Calculated properties

crystal; case; theory; remark; shortest adsorbate-to-substrate Cu–Al bond distance [Å]; shortest adsorbate-to-substrate O–Al bond distance [Å]; shortest adsorbate-to-substrate N–Al bond distance [Å]; largest C-C bond length inside the adsorbate [Å]; d_Cu–O of the adsorbed species [Å]; largest C-O bond length inside the adsorbate [Å]
Cu(dmap)2 adsorbed on Al-terminated θ-CuAl2(001) precovered with 2.7 C2H5 per nm²; 1.83 nm² cell, dmap: 1-dimethylamino-2-propoxide; rev-vdW-DF2; "the surface itself rearranges; an adsorbed state may be short-lived"; 2.40; 1.81; 2.31; 1.54; 2.20; 1.45